Simulation summary

When random substitution of tantalum by silver in Ta in Im-3m (3.0 defects per 100 lattice sites, static lattice, directionally averaged) is calculated with r²SCAN + Kubo-Greenwood on PBEsol geometries, the residual resistivity ρ0 is 13.1 μΩ·cm and the concentration-normalised residual resistivity of the defects is 4.4 μΩ cm per % of sites.
We ran LDA + Kubo-Greenwood on PBEsol geometries on random substitution of aluminum by chlorine in TiAl3 in I4/mmm (DO22 structure, 6.2 defects/100 lattice sites = 8% of Al positions, stationary atoms, avg. over all directions) and found that its residual resistivity ρ0 is 164 μΩ·cm and its concentration-normalised residual resistivity of the defects is 26 μΩ cm per % of sites.
When randomly placed W atoms on Ir sites in Ir in Fm-3m (5.8 per 100 lattice sites, atoms at rest, averaged over directions) is calculated with r²SCAN + Kubo-Greenwood on PBEsol geometries (remark: spin-orbit coupling, which is left out, would probably raise it), the residual resistivity ρ0 is 13.6 μΩ·cm and the concentration-normalised residual resistivity of the defects is 2.4 μΩ cm per % of sites.
We ran LDA + Kubo-Greenwood on PBEsol geometries on random substitution of titanium by niobium in TiSi2 in Fddd (concentration 19% on the titanium sublattice, 6.2 per 100 sites overall, frozen ions, orientationally averaged) (remark: the extrapolation to zero broadening is over 20% unsure) and found that its residual resistivity ρ0 is 10.7 μΩ·cm and its concentration-normalised residual resistivity of the defects is 1.7 μΩ cm per % of sites.